First-principles data

ZnSe [F-43m], Sb on Se's site at the intrinsic stacking fault on (111), charge -1
functional: r2SCAN meta-GGA
remark: not checked against measurements
dopant segregation energy at the site closest to the fault plane, taken from the side of the polar fault with the lower dopant energy, negative values meaning segregation is favored: 0.013 eV
minimum segregation energy over sites near the planar fault, for the side of the polar fault on which the defect has the lower energy, negative if bound to the fault: 0.005 eV

hcp Ru(0001) with one surface Ru vacancy per cell, simulation cell covering 101 Å² of surface
functional: PBEsol + Boltzmann transport
remark: the same calculation in r2SCAN missed its lab check
surface diffuseness 1 − p (0 = fully specular): 0.536
slope of film resistivity versus inverse thickness per surface, thick-film limit: 3.86 μΩ cm nm
diffuse scattering cross section per defect: 50.9 Å²
resistivity-thickness product increment from surface defects, per unit areal density (1 nm⁻²), referenced to the clean surface: 3.66 μΩ cm nm

h-BN [P63/mmc], Au on B's site
functional: r2SCAN+rVV10
remark: the spin is unsure
unpaired electron count at charge +1: 1
unpaired electron count at charge 0: 2
unpaired electron count at charge -1: 1
unpaired electron count at charge -2: 0.0
on-site magnetic moment of Au in the +1 charge state, integrated over the PAW sphere: 0.19 μB
on-site magnetic moment of Au in the 0 charge state, integrated over the PAW sphere: 0.44 μB

5-monolayer-thick WSe2 film stacked AbA/BcB/AbA/CaC/AcA from bottom to top, registry given bottom first, anions in caps
functional: rev-vdW-DF2
remark: not checked against measurements
van der Waals gap between the facing atomic planes of layers 1 and 2 from the bottom: 3.185 Å
van der Waals gap between the facing atomic planes of layers 2 and 3 from the bottom: 3.185 Å
van der Waals gap between the facing atomic planes of layers 3 and 4 from the bottom: 3.186 Å
van der Waals gap between the facing atomic planes of layers 4 and 5 from the bottom: 3.177 Å

amorphous InGaZnO4 (cooled at 3 K/ps), Ga atom (bonded to 4 O; 2.73 Å from the defect) at interstitial H (charge +1; as a hydroxyl; nearest metals In at 2.5 Å, In at 2.7 Å, In at 2.7 Å, Zn at 2.7 Å and Ga at 2.7 Å)
functional: LAK on r2SCAN geometries
remark: such values missed their lab check; a learned potential made the glass
nuclear quadrupole coupling constant C_Q of ⁷¹Ga: 13.6 MHz

β-Si3N4(0001) with 6.0 NH2 and 6.0 NH per nm², band of the bend of NH bonded to two Si (the highest in wavenumber of 4 such; one mode per cell) at the reacting site after the step N-H* + Si(nPr)Cl3 → N-Si(nPr)Cl2* + HCl, 1.5 nm² cell
functional: r2SCAN+rVV10
remark: such values missed their lab check in r2SCAN+rVV10; the product may have lower forms
vibrational frequency in the harmonic approximation: 1297 cm⁻¹

a free-standing (101) film of 5 cation layers cut from monoclinic (P21/c) HfO2, bare
functional: r2SCAN+rVV10
remark: not checked against measurements; the k-mesh can miss a band edge
ionisation potential referenced to the higher of the two faces' vacuum levels: 7.30 eV
surface ionization potential on the side where the vacuum level lies lower: 6.58 eV
electron affinity referenced to the higher of the slab's two vacuum levels: 2.60 eV
χ (surface with lower E_vac): 1.88 eV
calculated band gap (counting any surface states): 4.7 eV

tetragonal RhSn4 [I41/acd], r2SCAN-optimized geometry
functional: HSE06 + Boltzmann transport with a constant mean free path
remark: not checked against measurements
orbital contribution to the transverse MR ratio (3-axis avg., B·λ = 100 T·nm): 6.2 %
orbital contribution to the transverse MR ratio (3-axis avg., B·λ = 1000 T·nm): 93 %
ordinary (orbital) longitudinal magnetoresistance averaged over three axes at a field–mean-free-path product of 100 T nm: 2.4 %
ordinary (orbital) longitudinal magnetoresistance averaged over three axes at a field–mean-free-path product of 1000 T nm: 29 %

amorphous InGaZnO_x (In/Ga/Zn molar ratio 10/1/1), O atom (bonded to 4 In; 3.97 Å from the defect) at interstitial H (charge -1; as a hydroxyl; nearest metals In at 2.4 Å, In at 2.5 Å, In at 2.5 Å, In at 2.6 Å and In at 3.1 Å)
functional: r2SCAN meta-GGA
remark: such values missed their lab check; a learned potential made the glass; it may ionize in a larger cell; metals trap two of the electrons, and in HSE06 such forms are almost never as stable as charge +1; includes a lasting rearrangement of the glass
electric quadrupole coupling constant C_Q of the O-17 nucleus: 3.71 MHz
EFG asymmetry parameter η: 0.11

α-quartz SiO2 [P3221], B on Si's site next to a vacancy of O, net spin 0 μB at charge +1 and 1 μB at charge 0, in a metastable form at charge 0
functional: r2SCAN meta-GGA
remark: one vibration describes it poorly; from an extrapolated curve; such values missed their lab check
S_HR in charge state 0, from the geometry of charge state +1: 180

LaOs4As12 [Im-3], r2SCAN structure
functional: r2SCAN + Boltzmann transport with a constant mean free path
remark: this method missed its lab check
295 K Hall concentration (unsigned, from the mean Hall coefficient): 0.357 ×10²² cm⁻³
Hall mobility μ_H at 295 K per nanometer of mean free path: 5.59 cm²/(V s)

stepped 4H-SiC(0001) surface with bilayer steps, H-terminated except at the reaction site, reaction C2H4(g) → C2H4* (addition to dangling bonds; one C atom bonds to each site) at an atom of a step's edge and a top atom bonded to it (bare C and bare Si), 2.62 nm² surface cell
functional: HSE06-D3(BJ)//r2SCAN+rVV10
remark: not checked against measurements
E_ads before reaction (negative = bound): -0.74 eV
overall reaction energy, from the separated reactants to the product: -2.73 eV